Mo₄N₃ (I4/mmm, no. 139) by SevenNet-0 (machine-learned potential) → lowest optical phonon at the zone centre (negative if imaginary) -142.4 cm⁻¹
NaYAsBr (R3m, no. 160) by DFT (LDA) → lattice constant a 4.123 Å, lattice constant c 20.62 Å, density 4.378 g/cm³, mean distance to the nearest neighbour 2.841 Å, shortest distance from Na to its first shell of neighbours 2.873 Å, longest distance from Na to its first shell of neighbours 3.137 Å
InGa₄N₅ (Imm2, no. 44) by DFT (LDA) → theoretical smallest direct gap 1.079 eV; vs expt.: In0.20Ga0.80N (alloy, P63mc): band gap = 2.4 eV (film, 298 K, n-type, corrected for Fermi energy using interpolated electron mass, resonant Raman scattering)
Ti4GaAl3 (Pmmm), +1.5% biaxial strain in the (010) plane by DFT-PBE (remark: doubtful) → energy relative to the unstrained cell 5.105 meV/atom
CoAl₇ (Pmmm, no. 47), under biaxial strain of +0.5% in the (001) plane by DFT (LDA) → density of states within about 0.2 eV of the Fermi level 0.341 states/eV per atom, energy relative to the unstrained cell 0.423 meV/atom, mean in-plane stress, positive in tension 1.010 GPa
SnTi₃O₈ (P3m1, no. 156) by DFT-PBEsol → volume 25.4 Å³/atom
cubic BaSnO₃, under biaxial strain of +2% in the (111) plane by HSE06@PBE → theoretical band gap 2.20 eV; vs expt.: unstrained BaSnO3 (cubic perovskite, Pm-3m): band gap = 3.0 eV (indirect, approximate)
TiRuO₃ (R3c, no. 161), 7.5 GPa by GLLB-SC → mean electron mass 1.72 m_e